## orthorhombic Ce7Ge10Li8 (No. 65)
DFT (r2SCAN) results
Ge 4p orbital occupancy per atom: 3.1
normalized first moment of the occupied Ge 4p projected density of states about E_F: -1.80 eV

## monoclinic Co2La3Y (No. 12)
DFT (r2SCAN) results
La 5d orbital occupancy per atom: 2.3
normalized first moment of the occupied La 5d projected density of states about E_F: -1.59 eV
La 4f orbital occupancy per atom: 0.2
normalized first moment of the occupied La 4f projected density of states about E_F: -1.38 eV
Y 4d orbital occupancy per atom: 1.9
normalized first moment of the occupied Y 4d projected density of states about E_F: -1.49 eV